Calculated properties

We ran r²SCAN on monoclinic silver bismuth sulfide (space group C2/c) and found that its energy above hull is 10 meV/atom, its cohesive energy is 3.07 eV/atom, its density is 6.70 g/cm³ and its formation energy with spin-orbit coupling is -0.241 eV/atom. Experimentally, AgBiS2 (matildite, P-3m1) has a density of 6.9 g/cm³. Experimentally, AgBiS2 (phase not stated) has a formation enthalpy of -118.6 kJ/mol (298 K, EMF).
We ran r2SCAN+rVV10 on C14H13BN6ORuS (space group P-1) and found that its nearest neighbours (Ru–C) is 1.82 Å.